Simulation summary

Calculations on the etch step F(g) → F (on the site's own Ge), with none of the surface's bonds parted (the first reaction of F• near the Ge-Ge back bond of (*Ge)3GeCl) on Ge(111), with one Cl on each top Ge atom (1.25 nm² cell) with r2SCAN+rVV10 (remark: a state is metallic, and so sensitive to the k-mesh; the etchant has already bound at the start; the saddle may be that of another motion) yield a zero-point correction to the activation barrier (from the start of the path) of -0.02 eV and a zero-point correction to the transition-state energy (relative to the separated reactants) of 0.03 eV.
Calculations on the etch step (*Ge)2(*SiH)Ge• + CF4(g) → (*Ge)2(*SiH)GeF + CF3(g) (the dangling bond taking F from CF4) on Si0.5Ge0.5(100)-(2×1):H (one H per dimer atom) (1.22 nm² cell) with r2SCAN+rVV10 (remark: one random arrangement of the alloy) yield a zero-point correction to the activation barrier (from the adsorbed state) of -0.08 eV, a zero-point correction to the transition-state energy (relative to the separated reactants) of -0.07 eV, a zero-point correction to the adsorption energy before reaction of 0.01 eV and a zero-point correction to the reaction energy (from the separated reactants to the separated products) of -0.07 eV.
With r2SCAN+rVV10, we obtain for the etch step (*O)2Si(CH3)2 + HF(g) + H2O(g) → (*O)2SiF(CH3) + CH4(g) + H2O(g) (HF replacing CH3, with H2O as the proton's relay) on amorphous SiO2 slab with 4.1 Si-bound CH3 groups per nm² of surface (at the Si that starts bonded to O at 1.64, O at 1.65, C at 1.84 and C at 1.85 Å, whose 1.85 Å bond breaks, 1.45 nm² cell) (remark: one patch of a glass that a learned potential made; one site of one small amorphous model) a zero-point correction to the activation barrier (from the adsorbed state) of -0.04 eV and a zero-point correction to the co-adsorption energy of both molecules before reaction of 0.16 eV.
Calculations on the reaction O-H* + SnCl4 → O-SnCl3* + HCl (first ligand exchange) on hydroxylated monoclinic HfO2 (-111) with terminal and bridging OH densities of 2.3 and 2.3 nm⁻² respectively (1.31 nm² cell) with r2SCAN+rVV10 yield a zero-point correction to the activation barrier (from the adsorbed state) of -0.09 eV, a zero-point correction to the transition-state energy (relative to the separated reactants) of -0.06 eV, a zero-point correction to the adsorption energy before reaction of 0.04 eV and a zero-point correction to the reaction energy (from the separated reactants to the separated products) of -0.12 eV.
Calculations on the reaction GeCl4(g) → GeCl3* + Cl* (dissociative adsorption; GeCl3 goes to the Sn atom and Cl to the Ge atom) at neighbouring atoms of two dimers in one row (bare Ge and bare Sn) on H-terminated Ge(001)-(2×1) except at the reaction site (2.56 nm² cell) with r2SCAN+rVV10 yield a zero-point correction to the activation barrier (from the adsorbed state) of -0.01 eV, a zero-point correction to the transition-state energy (relative to the separated reactants) of 0.00 eV, a zero-point correction to the adsorption energy before reaction of 0.01 eV and a zero-point correction to the reaction energy (from the separated reactants to the product) of 0.02 eV.
With r2SCAN+rVV10, we obtain for the reaction O-H* + SiHMe(OEt)2 → O-SiHMe(OEt)* + EtOH (first ligand exchange) on hydroxylated α-Al2O3(0001), with 15.3 bridging OH per nm² (1.37 nm² cell) a zero-point correction to the activation barrier (from the adsorbed state) of -0.12 eV, a zero-point correction to the transition-state energy (relative to the separated reactants) of -0.10 eV, a zero-point correction to the adsorption energy before reaction of 0.01 eV and a zero-point correction to the reaction energy (from the separated reactants to the separated products) of 0.00 eV.
With r2SCAN+rVV10, we obtain for the reaction SiH4(g) + Cl* → SiH3* + HCl(g) (exchange with a surface group; the two bonds swap partners) at a surface Si atom on chlorine-covered (111) surface of silicon (1.15 nm² cell) a zero-point correction to the activation barrier (from the adsorbed state) of -0.07 eV, a zero-point correction to the transition-state energy (relative to the separated reactants) of -0.05 eV, a zero-point correction to the adsorption energy before reaction of 0.02 eV and a zero-point correction to the reaction energy (from the separated reactants to the separated products) of -0.01 eV.
Calculations on the reaction N-H* + WF6 → N-WF5* + HF (first ligand exchange) on β-Si3N4(10-10) with 4.5 NH2 and 4.5 NH per nm² (1.32 nm² cell) with r2SCAN+rVV10 (remark: other bonds change too) yield a zero-point correction to the activation barrier (from the adsorbed state) of -0.14 eV, a zero-point correction to the transition-state energy (relative to the separated reactants) of -0.08 eV and a zero-point correction to the reaction energy (from the separated reactants to the separated products) of -0.08 eV.